First-principles data

compound, space group, system, theory, remark, result
"aqueous conversion of [Cu(C4H2O4)(H2O)3] (square pyramidal, doublet, ligand bound by 2 carboxyl O) to [Cu(C4H2O4)(H2O)2] (square planar, doublet, ligand bound by 2 carboxyl O)", -, "balanced by liquid water; ligand, in any protonation state: maleate", ωB97M-V/SMD//B3LYP-D4 with no outer waters, not checked against measurements, standard Gibbs free energy change at 25 °C 7.4 kJ/mol
gas-phase reaction TaCl4(NEt2) → TaCl3(NEt2) + Cl, -, -, a collision-limit estimate on PBE0-D3(BJ), not checked against measurements, "log10 k∞ (s⁻¹), upper bound, 200 °C -22.6; log10 k∞ (s⁻¹), upper bound, 300 °C -15.7; log10 k∞ (s⁻¹), upper bound, 400 °C -10.8"
anatase titanium(IV) oxide, "I41/amd, No. 141", "nitrogen–magnesium complex (N_O–Mg_Ti), lowest-energy configuration for each charge state", HSE06, the pair may not be bound; not checked against measurements, "relaxation volume ΔV_rel of the -3 charge state, Fermi energy at the valence band edge 7.2 Å^3; V_rel (q = -3, EF = CBM) 7.8 Å^3; formation energy shift per percent of tensile biaxial (001) strain, q = -3, at EF = EV -283 meV/%; rate of change of the formation energy with uniaxial-stress tensile strain along [100], q = -3, Fermi energy at the valence band edge, lowest value over orientations -131 meV/%; max. dE_f/dε over orientations (uniaxial stress ∥ [100], tensile ε > 0, q = -3, EF = E_VBM) -93 meV/%"
protonolysis reaction InF3(g) + HCOOH(g) → In(HCOO)F2(g) + HF(g), -, -, CCSD(T)//ωB97X-D3(BJ), -, enthalpy of reaction at 298 K -74.5 kJ/mol
the gas-phase ligand exchange Cu(acac)2 + Zn(C2H5)2 → Cu(C2H5)(acac) + Zn(C2H5)(acac), -, acac: acetylacetonate, transition-state theory with Eckart tunneling on ωB97M-V//ωB97X-D3(BJ), "not checked against measurements; overstated, as the saddle lies below the reactants", log10 of the fraction of collisions leading to reaction at 100 °C (high-pressure limit) -3.6; log10 of the fraction of collisions leading to reaction at 200 °C (high-pressure limit) -4.3; log10 of the fraction of collisions leading to reaction at 300 °C (high-pressure limit) -4.7; log10 of the fraction of collisions leading to reaction at 400 °C (high-pressure limit) -5.0
Cu2O(100) with 5.6 bridging OH per nm² (a model of copper's native oxide), -, "reaction WF6 → WF5* + F* (with one of the surface's OH pulled off it and onto the W in the product's settled form, so that the unit has no bond to the surface), 1.43 nm² cell", HSE06-D3(BJ)//r2SCAN+rVV10, r2SCAN+rVV10 missed its lab check on barriers; a lower path may exist, activation barrier relative to the adsorbed state 1.12 eV; ETS relative to the separated reactants 0.44 eV
homogeneous gas reaction TiCl3 + H → TiCl2 + HCl (abstraction by H), -, -, PW6B95-D3(BJ)//ωB97X-D3(BJ), the same calculation in ωB97M-V missed its lab check on transition metals' reaction enthalpies, enthalpy of reaction at 298 K 1.0 kJ/mol
the gas-phase reaction InCl3(PMe3) → InCl3 + PMe3, -, -, CCSD(T)//PBE0-D3(BJ), -, enthalpy of bond dissociation at 298 K 139.0 kJ/mol
cyclo[CH(SiI2)CHCHCHCH]* → C5H5* + SiI2* on the Si-terminated PtSi(011) surface (b < a < c), -, -, rev-vdW-DF2, this method missed its lab check, transition-state energy relative to the adsorbed reactant 1.10 eV
a-Al2O3 (7.2 OH/nm²), -, "inhibitor layer of (diethylamino)trimethylsilane (bound by SiMe3(NEt2) + H* → SiC3H9* + C4H11N), 1.11 nm² supercell", r2SCAN+rVV10, this method missed its lab check on layers' densities and losses; one patch of a glass that a learned potential made; the slab has a lower form; this layer may not form, coverage-dependent reaction energy per added molecule (0 to 0.9 molecules per nm²) -1.15 eV; coverage-dependent reaction energy per added molecule (0.9 to 1.8 molecules per nm²) -1.18 eV; coverage-dependent reaction energy per added molecule (1.8 to 2.7 molecules per nm²) -1.02 eV; coverage-dependent reaction energy per added molecule (2.7 to 3.6 molecules per nm²) -0.37 eV
nucleophilic cleavage by F⁻ of the Si–N bond in the Si(NHSiH3)F2-NHSiH3 cluster model of Si3N4 in aqueous media, -, "extra explicit waters: 3, etchant: 1 M, mechanism: associative", r2SCAN-D4/SMD//B3LYP-D4, this method missed its lab check, "Gibbs energy change ΔG for forming the prereaction complex from the separated reactants at 25 °C 18.5 kJ/mol; Gibbs free energy of the first transition state (Si-O bond formation and H transfer) relative to the separated reactants at 25 °C 44.9 kJ/mol; Gibbs free energy of the first intermediate (adduct) relative to the separated reactants at 25 °C 13.9 kJ/mol; G(TS2, 2 H transfers) − G(separated reactants) at 25 °C 33.9 kJ/mol; Gibbs free energy change from the separated reactants to the second intermediate, an adduct, at 25 °C 3.2 kJ/mol; Gibbs free energy of TS3 (Si-F bond formation) relative to the separated reactants at 25 °C 41.6 kJ/mol"
rock salt Al0.83Sc0.17N with O on 12.5% of the anion sites and compensating vacancies on 4.17% of the cation sites, -, "stress-free, one quasi-random Al38Sc8N42O6 cell", r2SCAN+rVV10, -, O effective coordination number 4.7; mean bond length at O sites 2.029 Å
1-methoxy-2-methyl-2-propanol adsorbed on bare Cu(111), -, molecularly adsorbed at 1.14 per nm², r2SCAN+rVV10, -, "surface deformation energy 0.04 eV; adsorbate preparation energy 0.03 eV; interaction term of the adsorption energy, with adsorbate and surface in their deformed geometries -0.98 eV; nonlocal dispersion contribution to the adsorption energy -0.50 eV"
a-SiOₓ with x = 1.5 and one extra Mg atom, -, EF at midgap, HSE06 on r2SCAN geometries, not checked against measurements; the glass is a bond-switching model; no lower charge was tried, energetically favoured charge state 0.00 e
amorphous Si3N4, -, "one Kr atom, at one cell's bottleneck, in a ring of 6 Si and 6 N atoms, centred 1.71 Å from the nearest atom of the undisturbed glass, closest contact Kr to N 2.45 Å", r2SCAN+rVV10, not checked against measurements; a learned potential made the glass; bonds of the glass change, "permeation barrier (highest point on the lowest-barrier path through the glass, relative to the free gas) 8.66 eV; diffusion activation energy ED (maximum along the most favourable pathway through the glass, measured from the most stable site) 7.04 eV; zero-point vibrational energy correction to the permeation barrier height 0.03 eV"
NH2-covered α-cristobalite SiO2(101) (coverage 4.9 nm⁻²), -, "reaction N-H* + SiH3(NiPr2) → N-SiH3* + HNiPr2 (first ligand exchange), 1.63 nm² supercell", r2SCAN+rVV10, "the surface is metastable, as it has a lower form; charges from the smooth valence density", Bader atomic charge on the reacting H centre at the saddle point 0.52 e; Bader atomic charge on the reacting Si centre at the saddle point 2.69 e